crystal & space group & method & magnetic moment [μ_B/atom] \\
\hline
TlSbO3 & Fd-3m & r²SCAN+rVV10 & 0.00 \\
CaNiZn & P6_3/mmc & r2SCAN & 0.00 \\
MgGeO2(OH)2 & Fdd2 & r²SCAN+rVV10 & 0.00 \\
tin hexaselenohypodiphosphate (Sn2P2Se6) & R-3 & optB86b-vdW & 0.00 \\
Li3Sr2NbN4 & C2/c & r2SCAN & 0.00 \\
Li2BaPb & Pmmn & r2SCAN & 0.00 \\
RbCu2TaTe4 & Ama2 & PBE & 0.00 \\
low-temperature orthorhombic sodium cyanide & Pmmn & PBE & 0.00 \\